Computed values

An I atom (bonded to 2 Zr of the surface) of reacted TiI4 (split into I3Ti (on O and Zr) and I (on Zr)) on clean ($\bar{1}$11)-oriented monoclinic ZrO$_{2}$ surface (surface concentration Γ = 0.75 nm⁻²) was studied in r2SCAN ΔSCF on r2SCAN+rVV10 geometries (remark: not checked against measurements; other products may be lower), where its core-level I 3d5/2 binding-energy shift (relative to I bonded to Ti in gaseous titanium tetraiodide) equals -2.28 eV, its initial-state part of the I 3d5/2 shift (relative to I bonded to Ti in gaseous titanium tetraiodide) equals -1.35 eV and its final-state (screening) part of the I 3d5/2 shift (relative to I bonded to Ti in gaseous titanium tetraiodide) equals -0.93 eV.

Within r2SCAN ΔSCF on r2SCAN+rVV10 geometries, an I atom (bonded to Ti of the surface) of the adsorbed product of the step SiH2I2 → SiH2I* + I* on clean TiN(100) slab (surface concentration Γ = 0.86 nm⁻²) (remark: not checked against measurements; the program warned about the relaxation's electronic state; the product may have lower forms) is found to have a core-level I 3d5/2 binding-energy shift (relative to I bonded to Si in gaseous SiH2I2, after adding the adsorbate-free surface's work function) of -4.93 eV, an initial-state part of the I 3d5/2 shift (relative to I bonded to Si in gaseous SiH2I2, after adding the adsorbate-free surface's work function) of -2.72 eV and a final-state (screening) part of the I 3d5/2 shift (relative to I bonded to Si in gaseous SiH2I2, after adding the adsorbate-free surface's work function) of -2.21 eV.